DFT results

- wurtz-stannite Ag2CdGeS4: DFT (r2SCAN) bulk elastic modulus 59 GPa
- ZnIn2SnO6 [#73]: DFT (r2SCAN) shear modulus of elasticity 65 GPa, elastic modulus 173 GPa
- W3Si4 [I4/mmm], (103) surface: DFT (LDA) specific surface energy 2.82 J m-2
- Pt5Cu6 [P1]: DFT (r2SCAN) net magnetic moment μ 0.00 Bohr magnetons per atom
- SrLaMgRuO6 [Pc]: r²SCAN, Reuss's bound at 300 K bulk modulus (Reuss bound) at room temperature calculated with r²SCAN 142.0 GPa
- zinc cyanamide (ZnCN2) [#122]: fully quasi-harmonic phonons in HSE06 (with r²SCAN's k-mesh correction) average linear thermal expansion coefficient at room temperature (HSE06, full QHA) 1.5 ×10⁻⁶ K⁻¹
- Nd4Ni3Ga [Pmm2]: DFT (r2SCAN) (remark: 4f levels left out) computed E_g 0.00 eV
- Ta3B2 [P4/mbm]: DFT (r2SCAN) enthalpy of formation -0.74 eV per atom
- ordered Cd0.125Zn0.875S [#216], (110) facet: DFT (r2SCAN) specific surface energy 0.52 J m-2
- TaW7 [#229], B in an interstitial position (B_i): DFT (r2SCAN) single-atom boron binding energy in the host -1.62 eV, relaxation volume of one B interstitial 10.5 Å^3, change in total magnetization of the cell upon insertion of one B atom 0.00 μB
- zeta-phase Ta4C3, (0001) facet, sites: 2: RPA, on RPBE's structures E_ads^RPA(CO) -1.76 eV
- thortveitite (scandium disilicate) [#12], (110) facet: DFT (r2SCAN) electron affinity at the semilocal level 2.95 eV, semi-local DFT ionization potential (IP) 7.90 eV
- Ta5Ru6Rh [#71], isolated Au solute atom: DFT (r2SCAN) solution energy of Au 0.05 eV, Au solution enthalpy at saturation 0.05 eV, V(cell with one Au solute) − V(pristine cell) 3.2 Å^3
- Pb5Bi4 [#11], (010) facet: r²SCAN+rVV10 specific surface energy 0.40 J m-2
- Ga8Ge3SbBr32 [#12]: hybrid DFT (HSE06) computed E_g 1.70 eV
- V12CuGe3 [#47]: DFT (PBEsol) (remark: 64% if the elements aren't told apart) percentage of total facet area from the dominant form in the equilibrium morphology 22 %
- Sc20O19 [#87], (110) facet: DFT (r2SCAN) specific surface energy 1.36 J m-2
- Li2ZnSiS4 [#33]: hybrid DFT (HSE06) computed E_g 4.70 eV; vs expt.: Li2ZnSiS4 (orthorhombic): band gap 3.9 eV
- Ta3MnRu4 [P4/mmm]: DFT (r2SCAN) average formation energy E_f for a vacancy set 1.20 eV
- hexavanadium tridecaoxide (V6O13) [#12]: r²SCAN+U computed band gap after filling with lithium 0.00 eV
- Ba7YAl16O32 [#1]: r²SCAN0 volume per atom 14.5 Å3/atom
- Mg9V10O24 [#2]: r²SCAN+U net magnetic moment μ 0.00 Bohr magnetons per atom
- Ag2MgSnSe4 [I-42m]: r²SCAN+rVV10 volume per atom 27.0 Å3/atom
- Ni4Ta2O9 [#165]: DFT (r2SCAN) particle elongation (Gibbs–Wulff construction) 1.04, flatness of the equilibrium crystal habit 1, percentage of total facet area from the dominant form in the equilibrium morphology 40 %, Wulff-averaged surface energy 1.20 J m-2, 5 nm particle formation energy -1.961 eV per atom
- SnO [Cmce], (001) surface: r²SCAN+rVV10 electron affinity at the semilocal level 3.54 eV, semi-local DFT ionization potential (IP) 5.17 eV; vs expt.: SnO (P4/nmm): electron affinity 3.8 eV (printed film about 4 nm thick, UPS), ionisation energy 4.65 eV (film, p-type, measured in air, photoelectron spectroscopy in air)
- Ca47FeSn16O16 [Cm]: DFT (r2SCAN) (remark: the magnetic order is undecided) largest atom-resolved magnetic moment 3.07 μB, magnetization 0.00 T, abs(P(E_F)) 0.00 %, energy by which FM order is favored over the best competing order -2 meV per magnetic atom
- Ga2GeTe [#122]: DFT (PBEsol) shear modulus of elasticity 30 GPa, elastic modulus 76 GPa
- Fe3Zn4 [#139]: DFT (r2SCAN) ρ_calc 7.81 g/cc, energy relative to competing phases 61 meV atom⁻¹, cohesive energy (E_coh) 2.80 eV per atom, density of states at the Fermi energy 0.49 per eV per atom
- CeRhCd2 [#63]: DFT (r2SCAN) largest atom-resolved magnetic moment 0.56 μB, magnetization 0.00 T, abs(P(E_F)) 0.00 %, energy by which FM order is favored over the best competing order -5 meV per magnetic atom
- Sr16Cu7WO28 [#1]: r²SCAN+U enthalpy of formation -2.33 eV per atom
- Ti2PdAl3 [#194]: DFT (r2SCAN) shear modulus of elasticity 88 GPa, elastic modulus 217 GPa
- MoSi [#198]: DFT (r2SCAN) net magnetic moment μ 0.00 Bohr magnetons per atom